According to r2SCAN, Na2ScSbSe2S2 (P2/m) has a bulk modulus of 47 GPa.

At the PBEsol level, Ag3CuIn3 (P63/mmc) shows a bulk modulus of 60 GPa.